Calculated properties

With GGA-PBEsol, we obtain for N at the fcc Ir Σ7 (321)[1̄11] symmetric tilt GB (A = 0.83 nm² per solute) (remark: only its sign in r2SCAN was checked against measurements) an effect of solute on work of separation, per solute atom, Rice-Wang (positive = cohesion-enhancing, negative = embrittling), ground-state solute site on either fracture surface of -2.17 eV. Calculations on the etch step (*C)3Si(OH) + HCl(g) → (*C)2SiCl(OH) + *CH (HCl breaking the Si-C back bond) on 4H-SiC(0001), with one OH on each top Si atom (0.98 nm² cell) with r2SCAN+rVV10 (remark: on the hexagonally stacked one of this polytype's two terraces) yield a HOMO level of the slab before the etch step (E_vac = 0) of -5.79 eV, a lowest unoccupied orbital energy of the initial slab on the absolute vacuum scale of -3.01 eV and a shift in the cell's outward dipole moment in the adsorbed-product state, referenced to the surface before the step of -0.08 e Å. With RPBE on r2SCAN geometries, we obtain for vacancy-assisted silicon migration in tantalum nitride (No. 187) (substitutional on the N site, paired with V_N) (remark: not checked against measurements; activation energies built on it missed their lab check) a migration barrier within the (001) plane of 4.12 eV, an upper bound on the migration barrier for three-dimensional diffusion of 7.08 eV and a highest transition-state energy among the impurity hops, referenced to the ground-state impurity–vacancy complex of 2.90 eV. Calculations on randomly placed interstitial O atoms in Rh (Fm-3m) (12.0 per 100 lattice sites, atoms at rest, averaged over directions) with LDA + Kubo-Greenwood on PBEsol geometries (remark: not checked against measurements) yield a residual (zero-temperature) resistivity of 43.9 μΩ-cm and a specific residual resistivity of the defects ρ0/c of 3.7 μΩ cm per % of sites. With transition-state theory on r2SCAN+rVV10, we obtain for the reaction Hf(NMe2)4 → C8H23HfN4* + H* (by C-H scission; Hf(NMe2)4 = tetrakis(dimethylamido)hafnium) at a full inhibitor layer of pyridine (bound by pyridine → C5H4N* + ½ H2; 4.6 per nm²) on bare Mo(110) (1.54 nm² cell, gas at 10 Pa) (remark: not checked against measurements; with estimated vibrations) an Arrhenius activation energy of the reaction from the adsorbed state at 250 °C of 1.94 eV, a log10 of the forward prefactor in s⁻¹ at 250 °C, with the adsorbed state as the initial state of 9.1, a log10 of the rate constant from the adsorbed state in s⁻¹ at 250 °C of -9.6 and a lg of the reactive collision probability at the surface at 250 °C of -23.0. With rev-vdW-DF2, we obtain for the C(CC)CCC(CH₂)CHCH ring adsorbed on Ru(101̄5) a q_ads (Bader) of -1.61 e, a ΔΦ (after minus before adsorption) at one adsorbate per 1.35 nm² of -0.36 eV and a highest harmonic vibrational frequency of the adsorbate of 3068 cm-1. With GGA-PBEsol, we obtain for Mo₃Al with an amorphous structure (prepared by the melt-quenching technique) (remark: a learned potential made the glass) a typical Al–Al nearest-neighbor distance of 2.67 angstrom, a typical Al–Mo distance (closest Mo to each Al) of 2.60 angstrom and a typical Mo–Mo nearest-neighbor distance of 2.54 angstrom. Calculations on the model's 60 N atoms bonded to six Ti in the electrode in a stack of orthorhombic Hf₀.₅Zr₀.₅O₂ sandwiched between two TiN(111) electrodes with 5.6 extra O/nm² with PBEsol on r2SCAN geometries (remark: atoms' shifts narrowly missed their lab check; one small model of the interface; the oxide has a head-to-head domain wall) yield an average N 1s core-level shift in the initial-state approximation, relative to the mean binding energy inside the electrode of 0.29 eV, a N 1s ΔBE (initial state, min) vs. the electrode-interior average of -0.03 eV and a maximum initial-state ΔEB(N 1s) relative to the mean EB inside the electrode of 0.53 eV. With transition-state theory on ωB97M-V//r2SCAN+rVV10, we obtain for the reaction O-[C6H11]* + Ru(EtCp)2 → O-Ru(EtCp)* + [C6H11]EtCp (Ru(EtCp)2 = bis(ethylcyclopentadienyl)ruthenium) at a full inhibitor layer of 3-hexyne (bound by hexyne + H* → C6H11*; 3.0 per nm²), less one molecule per cell, on hydroxylated (1̄11) surface of monoclinic ZrO₂, with 4.5 bridging OH groups per nm² (1.33 nm² surface unit cell, gas-phase pressure of 10 Pa) (remark: not checked against measurements; from a constrained structure, not a true saddle; the reference layer relaxed to a lower form; with estimated vibrations) a log10 of the rate constant from the adsorbed state in s⁻¹ at 250 °C of -22.8. With ωB97M-V//ωB97X-D3(BJ), we obtain for the gas-phase reaction Ru(EtCp)2 + C6H5OH → Ru(OC6H5)(EtCp) + EtCpH (second reactant: a molecular model of a phenolic hydroxyl; surface modeled: an oxidised carbon mask, or a resist; EtCpH: 1-ethylcyclopentadiene) a ratio of the Eckart tunneling-corrected to the uncorrected rate constant for the highest TS at 100 °C of 1, a ratio of the Eckart tunneling-corrected to the uncorrected rate constant for the highest TS at 200 °C of 1, a ratio of the Eckart tunneling-corrected to the uncorrected rate constant for the highest TS at 300 °C of 1 and a ratio of the Eckart tunneling-corrected to the uncorrected rate constant for the highest TS at 400 °C of 1. Calculations on Lu substituting for Al at the 180° domain wall on (213̄0) in wurtzite AlN (an IDB* broken by a kink at every 2.5 cells, which steps forward by shifting these kinks along, carrying one defect of charge 0 on every 82 Å² of wall) with r2SCAN+rVV10 (remark: not checked against measurements) yield a defect binding energy at the domain wall, where positive values favor binding of 0.040 eV and a magnitude of ΔE between the domains on either side of the wall of 0.000 eV. Calculations on the reaction O-H* + (O)2GaEt* → (O)3Ga* + C2H6 (later ligand exchange; following O-H* + GaEt3 → O-GaEt2* + C2H6 and then O-H* + O-GaEt2* → (O)2GaEt* + C2H6; the grafted Ga is bonded to two O and two OH of the surface) on hydroxylated β-Ga₂O₃(010) surface (5.8 terminal OH nm⁻², 5.8 bridging OH nm⁻²) (lateral cell area of 1.37 nm²) with transition-state theory on RPBE//r2SCAN+rVV10 (remark: r2SCAN+rVV10 missed its lab check on barriers) yield a log₁₀ of the first-order rate constant for barrier crossing at 100 °C, in s⁻¹ of -6.2, a log₁₀ of the first-order rate constant for barrier crossing at 200 °C, in s⁻¹ of -2.1, a log₁₀ of the first-order rate constant for barrier crossing at 300 °C, in s⁻¹ of 0.5 and a log₁₀ of the first-order rate constant for barrier crossing at 400 °C, in s⁻¹ of 2.4. With transition-state theory on ωB97M-V//r2SCAN+rVV10, we obtain for bis(ethylcyclopentadienyl)ruthenium adsorbed on a full inhibitor layer of acetic acid (bound by AcOH + OH* → C2H3O2* + H2O; 3.4 per nm²) on amorphous SiO₂ with 4.1 OH/nm² (1.45 nm² surface unit cell, gas-phase pressure of 10 Pa) (remark: not checked against measurements; one patch of a glass that a learned potential made; the slab has a lower form; with estimated vibrations) a log10 of the equilibrium fractional coverage by the intact molecule at 250 °C, ignoring reactions of -6.3. Calculations on gaseous Sn(NHMe)(NEtMe) (name: (ethylmethylamido)(methylamido)tin) with ωB97X-D3(BJ) yield a Hirshfeld charge on Sn of 0.34 e, a Hirshfeld charge on the methylamido ligand of -0.18 e and a Hirshfeld partial charge on the ethylmethylamino group of -0.16 e. Calculations on wurtzite AlN with Sc on 25% of the cation sites, with the dopants confined to every second basal plane (stress-free, Al36Sc12N48 cell, uniform polarization reversal through the layered hexagonal structure) with LDA (remark: not checked against measurements) yield a polarization reversal barrier of 96.4 meV per formula unit and an energy of the switched state referenced to the as-built state, dopants staying on the same sites of -0.1 meV per formula unit. Calculations on Zn(C₂H₅)* dissociation into Zn* and C₂H₅* on W(110) with optB88-vdW//rev-vdW-DF2 (remark: this method puts whole depositions too far uphill) yield a reaction energy relative to isolated adsorbed species, without coadsorbate interactions of -0.55 eV.